RPBE//rev-vdW-DF2 predicts that the decomposition of *RuCl2(CO)3 to *RuCl2(CO)2 and *CO on CH3-modified Ru(0001) (CH3 coverage 3.9 nm⁻²) (1.02 nm² cell) (remark: it may split as it lands) has an activation barrier from the adsorbed reactant of 0.38 eV.
optB88-vdW//rev-vdW-DF2 gives the transfer of one hydrogen atom from CH3CH2I* to the surface, leaving CH2CH2I*, on Mo(110) initially covered with 2.3 Cp rings/nm² (1.75 nm² cell) (remark: the same calculation in rev-vdW-DF2 missed its lab check on clean surfaces' barriers; the saddle is mainly another motion than the bond's breaking; further bonds break past the saddle; the top lies below the separated reactants or products) an activation barrier from the adsorbed reactant of 0.10 eV.